Calculated properties

NaFe2CuAs2 (space group P4/nmm) by DFT-r2SCAN → density 6.00 g/cm³, cohesive energy per atom 3.53 eV per atom, electronic DOS g(EF) 0.36 per eV per atom
Co2WCl7 (cobalt tungsten chloride) (space group No. 13) by r2SCAN+U+rVV10 → density 3.53 g/cm³, decomposition energy ΔEd (compound minus competing phases) 37 meV atom⁻¹
InI2Br (space group No. 1) by r2SCAN+rVV10 → density 5.07 g/cm³, decomposition energy ΔEd (compound minus competing phases) 8 meV atom⁻¹, cohesive energy per atom 2.50 eV per atom
Na2PdBr4 (space group P21/c) by r2SCAN+rVV10 → density 4.14 g/cm³, decomposition energy ΔEd (compound minus competing phases) 35 meV atom⁻¹, cohesive energy per atom 2.97 eV per atom
Yb2Al3Sn3 (space group Pmmm) by DFT-r2SCAN → density 7.41 g/cm³, decomposition energy ΔEd (compound minus competing phases) 49 meV atom⁻¹, cohesive energy per atom 3.43 eV per atom, electronic DOS g(EF) 0.53 per eV per atom
Cl2O7 (space group C2/c) by r2SCAN+D4 → density 2.41 g/cm³, decomposition energy ΔEd (compound minus competing phases) 246 meV atom⁻¹
La2MnCrO6 (space group P21/c) by r2SCAN+U → density 6.64 g/cm³, decomposition energy ΔEd (compound minus competing phases) 26 meV atom⁻¹
MgIn2SiP4 (space group No. 121) by DFT-r2SCAN → density 3.63 g/cm³, decomposition energy ΔEd (compound minus competing phases) 7 meV atom⁻¹, cohesive energy per atom 3.54 eV per atom
Cs3(OH)3·2H2O (space group Amm2) by DFT-r2SCAN → density 3.80 g/cm³, decomposition energy ΔEd (compound minus competing phases) 12 meV atom⁻¹, cohesive energy per atom 3.48 eV per atom
CrCl (chromium chloride) (space group No. 129) by r2SCAN+U → density 3.37 g/cm³, decomposition energy ΔEd (compound minus competing phases) 464 meV atom⁻¹
Lu2CI2 (space group No. 166) by r2SCAN+rVV10 → density 8.15 g/cm³, decomposition energy ΔEd (compound minus competing phases) 129 meV atom⁻¹, cohesive energy per atom 5.00 eV per atom
HgCl2 (mercury chloride) (space group No. 36) by r2SCAN+rVV10 → density 5.47 g/cm³, decomposition energy ΔEd (compound minus competing phases) 5 meV atom⁻¹, cohesive energy per atom 1.96 eV per atom; vs experiment: HgCl2 (Pnma): density = 5600 kg/m³, cohesive energy = 1.84 eV per atom (heats of formation)
triclinic K2Mo4O13 by DFT-r2SCAN → density 3.91 g/cm³, decomposition energy ΔEd (compound minus competing phases) 15 meV atom⁻¹, cohesive energy per atom 5.39 eV per atom
TiCrP (space group Pnma), no spin by DFT-r2SCAN → density 5.67 g/cm³, cohesive energy per atom 4.73 eV per atom, electronic DOS g(EF) 0.92 per eV per atom
CsBr2F (space group P21/m) by r2SCAN+rVV10 → density 3.73 g/cm³, cohesive energy per atom 2.65 eV per atom
Lu2O2S (space group Pnma) by DFT-r2SCAN → density 8.95 g/cm³, decomposition energy ΔEd (compound minus competing phases) 105 meV atom⁻¹, cohesive energy per atom 6.81 eV per atom; vs experiment: Lu2O2S (P-3m1): density = 8.9 g/cm³
CeIr2B (space group P6222) by DFT-PBE → density 13.62 g/cm³, cohesive energy per atom 6.98 eV per atom, electronic DOS g(EF) 0.89 per eV per atom
MoSeI (space group No. 216) by rev-vdW-DF2 → density 6.91 g/cm³, decomposition energy ΔEd (compound minus competing phases) 7 meV atom⁻¹
RbNaBi2O4 (rubidium sodium bismuth oxide) (space group No. 5) by DFT-r2SCAN → density 6.06 g/cm³, cohesive energy per atom 3.65 eV per atom
Mn5P2Te2 (space group No. 164) by DFT-HSE06 → density 5.26 g/cm³
Cs2RhN2 (cesium rhodium nitride) (space group No. 164) by DFT-r2SCAN → density 4.71 g/cm³, cohesive energy per atom 3.46 eV per atom, electronic DOS g(EF) 0.22 per eV per atom
Bi3CoOs3O13 (bismuth cobalt osmium oxide) (space group No. 8) by DFT-r2SCAN → density 9.36 g/cm³, decomposition energy ΔEd (compound minus competing phases) 57 meV atom⁻¹, cohesive energy per atom 4.83 eV per atom, electronic DOS g(EF) 0.13 per eV per atom
Mg-Ru-Ga compound MgRu2Ga (space group No. 225) by DFT-PBE → density 8.52 g/cm³, decomposition energy ΔEd (compound minus competing phases) 145 meV atom⁻¹, cohesive energy per atom 4.46 eV per atom, electronic DOS g(EF) 1.22 per eV per atom
ThOTe (space group P4/nmm) by DFT-r2SCAN → density 8.52 g/cm³, decomposition energy ΔEd (compound minus competing phases) -92 meV atom⁻¹, cohesive energy per atom 6.57 eV per atom; vs experiment: density = 9.72 g/cm³ (PbFCl type, X-ray density, X-ray diffraction)